Computed values

When Mn2PdAl2B2 (manganese palladium aluminum boride) in Cmmm, No. 65 (double counting: fixed, bands: r2scan, kelvin: 600) is calculated with r²SCAN+DMFT at 600 K with a fixed double counting, paramagnetic, with an assumed rate for phonons, the DMFT-calculated specific electrical resistance at 600 K is 100 μΩ-cm.
We ran r²SCAN+DMFT at 600 K with a fixed double counting, paramagnetic, with an assumed rate for phonons on Mn4Al3Si5 (manganese aluminum silicide) in P4mm, No. 99 (double counting: fixed, bands: r2scan, kelvin: 600) (remark: with mostly assumed scattering) and found that its DMFT-calculated specific electrical resistance at 600 K is 278 μΩ-cm.
We ran r²SCAN+DMFT at 600 K with a fixed double counting, paramagnetic, with an assumed rate for phonons on CoNiB (cobalt nickel boride) in Fmmm, No. 69 (double counting: fixed, bands: r2scan, kelvin: 600) (remark: with mostly assumed scattering) and found that its DMFT-calculated specific electrical resistance at 600 K is 53 μΩ-cm.
When the V-Co-Sn compound V2Co3Sn2 in I4/mmm, No. 139 is calculated with r²SCAN+DMFT at 600 K with a fixed double counting, paramagnetic, with an assumed rate for phonons (remark: with mostly assumed scattering), the DMFT-calculated specific electrical resistance at 600 K is 87 μΩ-cm.
When Mn3Al4Ge2 (manganese aluminum germanide) in Fdd2, No. 43 (double counting: fixed, bands: r2scan, kelvin: 600) is calculated with r²SCAN+DMFT at 600 K with a fixed double counting, paramagnetic, with an assumed rate for phonons, the DMFT-calculated specific electrical resistance at 600 K is 493 μΩ-cm.
When Ge3 Mn16 Sb1 Te8 in C2/m, No. 12 (double counting: fixed, bands: r2scan, kelvin: 600) is calculated with r²SCAN+DMFT at 600 K with a fixed double counting, paramagnetic, with an assumed rate for phonons, the DMFT-calculated specific electrical resistance at 600 K is 1130 μΩ-cm and the DMFT thermopower in the paramagnetic state at 600 K is -17 uV/K.
When Mg2MnTi3O8 (magnesium manganese titanium oxide) in R3m, No. 160 (double counting: following, bands: pbesol, kelvin: 600) is calculated with PBEsol+DMFT at 600 K, paramagnetic, with an assumed rate for phonons (remark: with mostly assumed scattering), the DMFT-calculated specific electrical resistance at 600 K is 337 μΩ-cm and the thermoelectric power calculated within DMFT at 600 K is -52 uV/K.
When Ta2VCo20B6 (tantalum vanadium cobalt boride) in Fm-3m, No. 225 (double counting: fixed, bands: r2scan, kelvin: 600) is calculated with r²SCAN+DMFT at 600 K with a fixed double counting, paramagnetic, with an assumed rate for phonons, the DMFT-calculated specific electrical resistance at 600 K is 98 μΩ-cm.
We ran r²SCAN+DMFT at 600 K with a fixed double counting, paramagnetic, with an assumed rate for phonons on manganese antimony nitride in P-4m2, No. 115 (double counting: fixed, bands: r2scan, kelvin: 600) and found that its DMFT-calculated specific electrical resistance at 600 K is 193 μΩ-cm and its DMFT thermopower in the paramagnetic state at 600 K is -6 uV/K.
When Sc2FeC2 (scandium iron carbide) in I4/mmm, No. 139 (double counting: fixed, bands: r2scan, kelvin: 600) is calculated with r²SCAN+DMFT at 600 K with a fixed double counting, paramagnetic, with an assumed rate for phonons (remark: with mostly assumed scattering), the DMFT-calculated specific electrical resistance at 600 K is 97 μΩ-cm and the DMFT thermopower in the paramagnetic state at 600 K is 4 uV/K.
When Ni14O15 in I4/m (double counting: following, bands: r2scan, kelvin: 600) is calculated with r²SCAN+DMFT at 600 K, paramagnetic, with an assumed rate for phonons, the DMFT-calculated specific electrical resistance at 600 K is 511 μΩ-cm and the thermoelectric power calculated within DMFT at 600 K is 69 uV/K.
We ran r²SCAN+DMFT at 600 K, paramagnetic, with an assumed rate for phonons on Mg2OsTcO6 (magnesium osmium technetium oxide) in R3, No. 146 (double counting: following, bands: r2scan, kelvin: 600) and found that its DMFT-calculated specific electrical resistance at 600 K is 234 μΩ-cm and its thermoelectric power calculated within DMFT at 600 K is 16 uV/K.
When hollandite KV4O8 (double counting: following, bands: r2scan, kelvin: 600) is calculated with r²SCAN+DMFT at 600 K, paramagnetic, with an assumed rate for phonons, the DMFT-calculated specific electrical resistance at 600 K is 724 μΩ-cm.
We ran r²SCAN+DMFT at 600 K with a fixed double counting, paramagnetic, with an assumed rate for phonons on ThMnB4 (thorium manganese boride) in Pbam, No. 55 (double counting: fixed, bands: r2scan, kelvin: 600) (remark: with mostly assumed scattering) and found that its DMFT-calculated specific electrical resistance at 600 K is 137 μΩ-cm.
We ran r²SCAN+DMFT at 600 K with a fixed double counting, paramagnetic, with an assumed rate for phonons on TbFe4As3 in C2/m (double counting: fixed, bands: r2scan, kelvin: 600) and found that its DMFT-calculated specific electrical resistance at 600 K is 233 μΩ-cm.
We ran r²SCAN+DMFT at 600 K with a fixed double counting, paramagnetic, with an assumed rate for phonons on Fe2AlB2 (iron aluminum boride) in Cmmm, No. 65 (double counting: fixed, bands: r2scan, kelvin: 600) and found that its DMFT-calculated specific electrical resistance at 600 K is 117 μΩ-cm.
We ran r²SCAN+DMFT at 600 K, paramagnetic, with an assumed rate for phonons on Ag1 Co1 Ni1 O4 Pd1 in P2/m, No. 10 (double counting: following, bands: r2scan, kelvin: 600) (remark: with mostly assumed scattering) and found that its DMFT-calculated specific electrical resistance at 600 K is 131 μΩ-cm.
When the Hf-Fe-Co compound Hf2Fe3Co in P63/mmc, No. 194 (double counting: fixed, bands: r2scan, kelvin: 600) is calculated with r²SCAN+DMFT at 600 K with a fixed double counting, paramagnetic, with an assumed rate for phonons, the DMFT-calculated specific electrical resistance at 600 K is 124 μΩ-cm.
When C14 MgCo2 in P63/mmc (double counting: fixed, bands: r2scan, kelvin: 600) is calculated with r²SCAN+DMFT at 600 K with a fixed double counting, paramagnetic, with an assumed rate for phonons (remark: with mostly assumed scattering), the DMFT-calculated specific electrical resistance at 600 K is 61 μΩ-cm.
We ran r²SCAN+DMFT at 600 K with a fixed double counting, paramagnetic, with an assumed rate for phonons on Fe3PdAs8 in P2/m (remark: with mostly assumed scattering) and found that its DMFT-calculated specific electrical resistance at 600 K is 263 μΩ-cm.
We ran r²SCAN+DMFT at 600 K with a fixed double counting, paramagnetic, with an assumed rate for phonons on CoNiAs4 in P21/c (double counting: fixed, bands: r2scan, kelvin: 600) (remark: with mostly assumed scattering) and found that its DMFT-calculated specific electrical resistance at 600 K is 66 μΩ-cm and its thermoelectric power calculated within DMFT at 600 K is -8 uV/K.
When Fe3N in C2221 (double counting: fixed, bands: r2scan, kelvin: 600) is calculated with r²SCAN+DMFT at 600 K with a fixed double counting, paramagnetic, with an assumed rate for phonons, the DMFT-calculated specific electrical resistance at 600 K is 106 μΩ-cm.
When L12 FePd3 in Pm-3m, No. 221 (double counting: fixed, bands: r2scan, kelvin: 600) is calculated with r²SCAN+DMFT at 600 K with a fixed double counting, paramagnetic, with an assumed rate for phonons, the DMFT-calculated specific electrical resistance at 600 K is 89 μΩ-cm.
We ran r²SCAN+DMFT at 600 K with a fixed double counting, paramagnetic, with an assumed rate for phonons on BaFe2Sb2 (barium iron antimonide) in I4/mmm, No. 139 (double counting: fixed, bands: r2scan, kelvin: 600) and found that its DMFT-calculated specific electrical resistance at 600 K is 352 μΩ-cm and its thermoelectric power calculated within DMFT at 600 K is -22 uV/K.